[PET-MAD-S 1.6 (machine-learned potential)] ZrAl2 (zirconium dialuminide) (space group #191), -4.5% [1-100] uniaxial strain, lateral dimensions fixed: lowest optical phonon frequency at Γ (imaginary shown as negative) = 135.3 1/cm
[rVV10] MoSTe (space group #12), using the HfSTe cell parameters: lowest optical phonon frequency at Γ (imaginary shown as negative) = -178.3 1/cm